First-principles data

formula & symmetry & case & theory & density of states within about 0.4 eV of the Fermi level [states/eV per atom] \\
\hline
Sr2Pd4GeAs3 & P-4m2, no. 115 & neutral arsenic monovacancy (V_As) (4-fold site), simulation box of 30 atoms & DFT-r2SCAN & 0.511 \\
Sr2Pt3ZnGe4 & P-4m2, no. 115 & - & DFT-r2SCAN & 0.395 \\